LDA against the same mixture relaxed again gives In6SnO7(OH)7 in P1 (compare: mixture) a LDA energy relative to the mixture of competing phases of 14 meV atom⁻¹.
r2SCAN meta-GGA predicts that Ti₂BeCaO₆ in Pmc2₁, No. 26 has a net spin moment of 0.00 μB per atom.
r2SCAN meta-GGA gives KNaPb2Mg2In2Se8 in C2/m a density of 5.74 g/cm^3 and a cohesive energy Ec of 3.24 eV per atom.
r2SCAN meta-GGA gives Ti₂NS₂ in P3̄m1, No. 164 a current spin polarization P (majority minus minority) of 0.00 %, a minimum plasma energy ħω_p over all directions of 1.13 eV, a maximum plasma frequency over all directions of 4.77 eV, a ρλ figure of merit of 17.5 10⁻¹⁶ Ω m², a ρλ along the best axis of 12.0 10⁻¹⁶ Ω m² and a ρ0λ along the worst transport axis of 204.0 10⁻¹⁶ Ω m².
r2SCAN meta-GGA predicts that CuCs₂SbSe₄ in Fddd, No. 70 has a formation energy with respect to competing phases of 47 meV atom⁻¹.
r2SCAN meta-GGA gives the BaLi₂GeS₄ (100) surface in I4̄2m, No. 121 a specific surface energy of 0.49 J/m².
r2SCAN meta-GGA gives the W₃Ta₂Si₁₀ (010) surface in C2/m, No. 12 a work function of 4.13 eV.
r2SCAN, of the electrons alone, at long wavelengths gives Be₂ZnN₂ in R3̄m, No. 166 an optical birefringence of 0.533 and a RI of 2.522.